Simulation summary

NiPd2Te2 (Ibam) by r2SCAN → one-dimensional rms displacement of Ni atoms at 0 K 0.045 angstrom, one-dimensional rms displacement of Pd atoms at 0 K 0.044 angstrom, one-dimensional rms displacement of Te atoms at 0 K 0.037 angstrom